compound, system, theory, remark, result
amorphous SiO2 with 4.1 OH per nm², "reaction O-H* + Ru(EtCp)2 → O-Ru(EtCp)* + EtCpH (Ru(EtCp)2 = bis(ethylcyclopentadienyl)ruthenium) at a full inhibitor layer of trimethoxy(phenyl)silane (bound by SiPh(OMe)3 + H* → SiC8H11O2* + CH4O; 2.1 per nm²), 1.45 nm² cell, gas at 10 Pa", transition-state theory on r2SCAN+rVV10, not checked against measurements; one patch of a glass that a learned potential made; the slab has a lower form; with estimated vibrations, log10 of the rate constant of desorption of the gaseous product in s⁻¹ (250 °C) 12.6; log10 of the reaction probability per collision (250 °C) -28.1
Si0.5Ge0.5(100)-(2×1):H (1 H per dimer atom), "reaction Ge-H* + SiMe3(NMe2) → Ge-SiMe3* + HNMe2 (SiMe3(NMe2) = (dimethylamino)trimethylsilane), supercell area 1.22 nm², p_gas = 10 Pa", transition-state theory on optB88-vdW//r2SCAN+rVV10, not checked against measurements; one random arrangement of the alloy, log10 of the rate constant of desorption of the gaseous product in s⁻¹ (250 °C) 12.6
amorphous TiO2 with 4.1 OH per nm², "reaction Ru(tmm)(CO)3 → Ru(tmm)(CO)2* + CO (Ru(tmm)(CO)3 = tricarbonyl(trimethylenemethane)ruthenium) at a full inhibitor layer of acetic acid (bound by AcOH + OH* → C2H3O2* + H2O; 4.1 per nm²), 1.46 nm² cell, gas at 10 Pa", transition-state theory on ωB97M-V//r2SCAN+rVV10, not checked against measurements; one patch of a glass that a learned potential made; with estimated vibrations, log10 of the rate constant of desorption of the gaseous product in s⁻¹ (250 °C) 12.9
dimerized Ge(100)-(2×1) surface saturated with one H atom per dimer atom, "reaction Ge-H* + SiMe3(NMe2) → Ge-SiMe3* + HNMe2 (SiMe3(NMe2) = (dimethylamino)trimethylsilane), supercell area 1.28 nm², p_gas = 10 Pa", transition-state theory on optB88-vdW//r2SCAN+rVV10, not checked against measurements, log10 of the rate constant of desorption of the gaseous product in s⁻¹ (250 °C) 12.6